Compound	Space group	Case	Theory	Remark	Result	experiment
Si2CN4	Aea2	-1.2% axial strain in the [100] direction	r2SCAN+rVV10	-	volume 13.0 Å³/atom	-
CuAu2AgIn	P3m1	-	HSE06	-	electronic DOS in a window of about ±0.2 eV centered on the Fermi energy 0.228 states/eV per atom	-
CuIn2PSe2	I-4m2	at p = 2 GPa	BLYP+SOC	-	volume 26.4 Å³/atom	-
RbLiCl2	P4/nmm	+2.4% uniaxial strain along [001]	r2SCAN+D3(BJ)	-	ΔE vs. the undeformed cell 1.904 meV per atom; uniaxial stress (+ tensile, − compressive) 0.969 GPa	-
Mg2ZnS2Se	Cmc21	-	HSE06	-	B_0 60 GPa	-
Ti7Ge	Pm-3	-	LDA	doubtful: it includes the strain energy of another functional's geometry	formation energy from the elements -0.20 eV atom⁻¹	-
CaTaIr	P4/nmm	-	PET-OMat-S (machine-learned potential)	-	C44 20.99 GPa; Voigt-Reuss-Hill Poisson ratio ν_VRH 0.342; longitudinal sound speed in the polycrystalline material 3.544 km s⁻¹; v_t (polycrystal) 1.737 km s⁻¹; elastic Debye temperature θ_D 202.2 K	-
Zn3STe2	Cmc21	-	r2SCAN+D3(BJ)	doubtful: it includes the strain energy of another functional's geometry	formation energy from the elements -0.67 eV atom⁻¹	-
HfPdAl2	P4/mmm	-	PBEsol	-	volume 16.3 Å³/atom	-
In2Al2PSb2As	Pmm2	-	PBEsol+D3(BJ)+SOC	-	formation energy from the elements -0.10 eV atom⁻¹	-
Ba2CaAl	P4mm	at the lattice parameters of Sr2CaAl	HSE06	-	electronic DOS in a window of about ±0.2 eV centered on the Fermi energy 1.002 states/eV per atom; mean magnitude of the group velocity on the Fermi surface 2.918 10⁵ m/s	-
In4AlPAs4	R3m	-1% axial strain in the [11-20] direction	HSE06	-	unit-cell parameter c 51.91 Å; volumetric mass density 5.094 g/cm^3; avg. NN distance r_NN 2.555 Å; minimum first-shell coordination distance d_min of Al 2.454 Å; longest Al bond length in the first coordination shell 2.548 Å; mean strain normal to the load axis 0.260 %	-
CdZn4Se4Te	R3m	at 1.5 GPa	r2SCAN	without LO-TO splitting	highest optical phonon frequency at Γ 240 1/cm	-
Hg4SSe2Te	Pmm2	at the lattice parameters of Cd4SSe2Te	r2SCAN	-	avg. NN distance r_NN 2.649 Å; average nearest-neighbor distance at the 4-coordinate Hg site 2.676 Å	-
SiO2 (silica)	Ibam	-	r2SCAN+D4	-	static dielectric constant ε_0 4.5	SiO2 (amorphous): static permittivity 3.9 (298 K)
InBr2Cl	C2	-	SevenNet-l3i5+D3(BJ) (machine-learned potential)	-	largest normal-mode wavenumber at the simulation cell's Brillouin-zone center 231.7 1/cm; ΔE_mix vs. C2/m InCl3 and C2/m InBr3 2.080 meV per atom	-
CaMnSe2O8	C2/m	at the lattice parameters of CaMnS2O8	PBEsol	without LO-TO splitting	highest optical phonon frequency at Γ 921 1/cm	-
paramontroseite vanadium dioxide	-	+1% equibiaxial strain in (001)	PBEsol	-	calculated band-gap energy 0.00 eV	unstrained VO2 (P21/c): band gap 0.6 eV (298 K)
Al4BNP4	R3m	-	PET-OMAD-S (machine-learned potential)	-	formation energy from the elements -0.44 eV atom⁻¹	-
Bi4Te3S3	Pmn21	+2.25% shear, axes [010] and [100]	PET-OMAD-S+D3(BJ) (machine-learned potential)	doubtful: it relaxed to a cell whose proportions differ from the given one's by over 8%	ΔE vs. the undeformed cell 0.617 meV per atom; shear stress 0.329 GPa	-
Y2PtZn	Amm2	-	LDA	-	calculated band-gap energy 0.00 eV	-
CoPt2Al4	R-3m	+2.4% equibiaxial strain in (0001)	r2SCAN	-	minimum optical phonon frequency ω_min at the Γ point (imaginary modes negative) 75.39 1/cm	-
FeZn5	R32	-	N12	not the ground state	calculated band-gap energy 0.00 eV	-
CaMg5P4	P-3m1	-	PBEsol	-	minimum optical phonon frequency ω_min at the Γ point (imaginary modes negative) 90.35 1/cm; mean electronic dielectric constant ε_∞ 8.753; orientationally averaged refractive index in the long-wavelength limit 2.959; refractive index difference n_e − n_o 0.114	-
Na2YBiTe4	P2/m	-	PET-OMAD-S+D3(BJ) (machine-learned potential)	-	minimum optical phonon frequency ω_min at the Γ point (imaginary modes negative) 29.25 1/cm	-
TiNb2Si2C5	P3m1	-	LDA	-	formation energy from the elements -0.01 eV atom⁻¹	-
SiGeN2O	P1	+0.75% equibiaxial strain in (001)	PET-OMat-S (machine-learned potential)	-	volume 12.7 Å³/atom	-
ottemannite tin sesquisulfide	-	-1% equibiaxial strain in (001)	HSE06	-	calculated band-gap energy 1.22 eV	unstrained Sn2S3 (Pnma): band gap 1.1 eV
GaSb3Se3Te3	Pm	-	revTPSS	doubtful: it includes the strain energy of another functional's geometry	formation energy from the elements -0.21 eV atom⁻¹	-
Ba4Tl3InAs4	Cm	-	LDA	doubtful: it includes the strain energy of another functional's geometry	formation energy from the elements -0.77 eV atom⁻¹	-
InGaAl2P4	Amm2	-0.5% equibiaxial strain in (001)	PET-OMAD-S (machine-learned potential)	-	volume 21.4 Å³/atom	-
Ga2TeS4	C2/m	-	RS-DDH+SOC	-	calculated E_g (direct) 2.496 eV	-